When a (0 1 0)-oriented TiW₇ surface [Cmmm] (thickness t = 8.9 Å) is calculated with DFT-r2SCAN, the DOS within ~0.2 eV of E_F is 0.845 states/eV per atom.
When the (101) surface of BaFe2P2 [I4/mmm] (14.5 Å film) is calculated with revPBE (remark: doubtful), the DOS within ~0.2 eV of E_F is 0.722 states/eV per atom.